{"compound": "orthorhombic V2TiMoO8 (100)", "space_group": "Cmm2", "system": "9.7 Å thick", "method": "r2SCAN", "electronic density of states near the Fermi level (within about 0.2 eV) [states/eV per atom]": 0.222, "maximum site-projected spin moment [Bohr magnetons]": 1.501}
{"compound": "tetragonal CaNiSb2 (100)", "space_group": "P4/nmm", "system": "10.8 Å thick", "method": "r2SCAN", "remark": "doubtful", "electronic density of states near the Fermi level (within about 0.2 eV) [states/eV per atom]": 0.617}
{"compound": "tetragonal Sc4SiTe3 (100)", "space_group": "I4/mmm", "system": "8.5 Å thick", "method": "PBEsol", "electronic density of states near the Fermi level (within about 0.2 eV) [states/eV per atom]": 0.464}
{"compound": "orthorhombic Mg2YNi (110)", "space_group": "Cmcm", "system": "11.1 Å thick", "method": "r2SCAN+rVV10", "electronic density of states near the Fermi level (within about 0.2 eV) [states/eV per atom]": 0.707}
{"compound": "BaSrZnAl", "space_group": "R3m", "method": "PBEsol", "electronic density of states near the Fermi level (within about 0.2 eV) [states/eV per atom]": 1.132, "Fermi-surface average of vF [10⁵ m/s]": 2.296}
{"compound": "orthorhombic TaPd2", "space_group": "Immm", "method": "PBEsol", "electronic density of states near the Fermi level (within about 0.2 eV) [states/eV per atom]": 0.585, "Fermi-surface average of vF [10⁵ m/s]": 5.261}
{"compound": "tetragonal YSc4 (110)", "space_group": "I4/mmm", "system": "4.7 Å thick", "method": "PBEsol", "electronic density of states near the Fermi level (within about 0.2 eV) [states/eV per atom]": 3.180}
{"compound": "monoclinic Au5Zn2Ga2 (100)", "space_group": "C2/m", "system": "13.8 Å thick", "method": "HSE06", "electronic density of states near the Fermi level (within about 0.2 eV) [states/eV per atom]": 0.269}
{"compound": "tetragonal SrY4In5 (110)", "space_group": "P4/mmm", "system": "10.6 Å thick", "method": "WC", "electronic density of states near the Fermi level (within about 0.2 eV) [states/eV per atom]": 0.732}
{"compound": "tetragonal Hf2Pd3Ag (110)", "space_group": "P4mm", "system": "4.8 Å thick", "method": "r2SCAN+SOC", "electronic density of states near the Fermi level (within about 0.2 eV) [states/eV per atom]": 0.598}
{"compound": "tetragonal Pd4Au5", "space_group": "I4/mmm", "method": "MS0", "electronic density of states near the Fermi level (within about 0.2 eV) [states/eV per atom]": 0.611}
{"compound": "Hf6Sb2As", "system": "film, in (10-10) orientation,, thickness: approx. 13 Å, indexing: ordered cell, substitution: Nb for outermost Hf", "method": "PBEsol", "electronic density of states near the Fermi level (within about 0.2 eV) [states/eV per atom]": 0.752}
{"compound": "Y3IrNi2Al3", "space_group": "P-62m", "system": "(10-10) surface, 12.1 Å film", "method": "r2SCAN+rVV10", "electronic density of states near the Fermi level (within about 0.2 eV) [states/eV per atom]": 0.795}
{"compound": "tetragonal Ba2AgO4 (100)", "space_group": "I4/mmm", "system": "10.3 Å thick", "method": "LDA", "electronic density of states near the Fermi level (within about 0.2 eV) [states/eV per atom]": 0.776}
{"compound": "cubic MoMn2Ga (110)", "space_group": "Fm-3m", "system": "8.2 Å thick", "method": "PBEsol", "electronic density of states near the Fermi level (within about 0.2 eV) [states/eV per atom]": 0.886, "spin polarization around the Fermi energy [%]": -13.16, "maximum site-projected spin moment [Bohr magnetons]": 2.251}
{"compound": "alpha-iron disilicide (101)", "system": "4.8 Å thick", "method": "SG4", "electronic density of states near the Fermi level (within about 0.2 eV) [states/eV per atom]": 0.472}
{"compound": "trigonal SrMgAu2Ge2 (11-20)", "space_group": "P-3m1", "system": "8.9 Å thick", "method": "r2SCAN", "remark": "doubtful", "electronic density of states near the Fermi level (within about 0.2 eV) [states/eV per atom]": 0.470}
{"compound": "IrRhZnSi", "space_group": "F-43m", "system": "(110) surface, 4.2 Å film", "method": "r2SCAN+D3(BJ)+SOC", "remark": "doubtful", "electronic density of states near the Fermi level (within about 0.2 eV) [states/eV per atom]": 0.589}
{"compound": "tetragonal Sc3Co2Pd", "space_group": "P4/mmm", "method": "r2SCAN+rVV10", "electronic density of states near the Fermi level (within about 0.2 eV) [states/eV per atom]": 0.346, "spin polarization around the Fermi energy [%]": 50.85, "maximum site-projected spin moment [Bohr magnetons]": 1.238}
{"compound": "CaZn", "space_group": "Pm-3m", "system": "(101) surface, 10.2 Å film", "method": "PBEsol", "electronic density of states near the Fermi level (within about 0.2 eV) [states/eV per atom]": 0.832}
{"compound": "hexagonal La3Pt2CuIn3 (10-10)", "space_group": "P-62m", "system": "6.7 Å thick", "method": "PBEsol", "remark": "doubtful", "electronic density of states near the Fermi level (within about 0.2 eV) [states/eV per atom]": 0.668}
{"compound": "rhombohedral Mg8ScPt6 (10-11)", "space_group": "R-3", "system": "12.3 Å thick", "method": "rMS-RPBEl", "electronic density of states near the Fermi level (within about 0.2 eV) [states/eV per atom]": 0.397}
{"compound": "Mg2Zr2Zn", "system": "film, in (001) orientation,, film thickness ~10 Å, plane indexed on the ordered lattice", "method": "LDA", "electronic density of states near the Fermi level (within about 0.2 eV) [states/eV per atom]": 0.761}
{"compound": "L21 YPd2Sn (110)", "system": "4.7 Å thick", "method": "WC", "remark": "doubtful", "electronic density of states near the Fermi level (within about 0.2 eV) [states/eV per atom]": 0.529}